Calculated properties

the gas-phase reaction RhBr3 → RhBr2 + Br was studied in CCSD(T)//PBE0-D3(BJ) (remark: not checked against measurements; a ground state's spin is unsure; the program warned about an electronic state), where its bond dissociation enthalpy, ΔH_298 equals 184.7 kJ mol⁻¹.